LAK on r2SCAN geometries predicts that an O atom (bonded to 2 In and 2 Zn; 3.52 Å from the defect) at an O vacancy (charge 0; the missing O was bonded to 1 In, 2 Ga and 1 Zn; nearest metals Zn at 1.7 Å, Ga at 1.8 Å, Ga at 1.9 Å, In at 2.5 Å and Zn at 3.7 Å) in amorphous InGaZnO4 of low density (5.24 g/cm³) (remark: such values missed their lab check; a learned potential made the glass) has a ¹⁷O quadrupolar coupling constant C_Q of -3.20 MHz.